Computed values

compound; symmetry; functional; result
LaFeN2; P3121; r2SCAN shifted to the HSE06 gap; "refractive index at 589 nm (across c) 3.46; refractive index at 589 nm (along c) 3.64"
Ca2MgIn6; P6/mmm, no. 191; DFT (r2SCAN); "wavelength (dip in reflectance) 410 nm; reflectance (dip in reflectance) 63 %"